First-principles data

formula, symmetry, method, remark, magnetic moment per atom [μB/atom]
Cu8 Ga7 O16 Os1, P1, r2SCAN meta-GGA, the magnetic order is undecided, 0.03